Simulation summary

compound & space group & functional & remark & result \\
\hline
CrO$_{6}$TaTi & Pc, No. 7 & r²SCAN+U & the magnetic order is undecided & magnetic moment 0.33 μB/atom \\
ScGe & Cmcm & r2SCAN & - & calculated density 4.80 g/cm^3; E$_{compound}$ − E$_{competing}$ phases 108 meV atom⁻¹; cohesion energy 4.74 eV atom⁻¹; DOS at the Fermi level 0.51 per eV per atom \\
Sc3Zr4CuSi5AsS5 & Cmcm & r2SCAN & - & formation enthalpy -1.34 eV atom⁻¹ \\
Co$_{4}$IrPt$_{4}$ & Cmcm, No. 63 & r2SCAN & - & K$_{0}$ 235 GPa \\